ZrSiO4 (I41/amd), Cd on Zr's site | DD-RSH-CAM (remark: this charge state isn't settled) | shortest Cd–O bond length, q = +2 2.05 angstrom | displacement of Cd from the lattice site in charge state +2 0.40 angstrom | shortest Cd–O bond length, q = 0 2.16 angstrom | displacement of Cd from the lattice site in charge state 0 0.25 angstrom | shortest Cd–O bond length, q = -1 2.21 angstrom | displacement of Cd from the lattice site in charge state -1 0.08 angstrom